Calculations on YNbO4 (yttrium niobate) (space group C2/m) with LDA (remark: doubtful) yield a hole eff. mass (directional harmonic avg.) of 7.180 m0.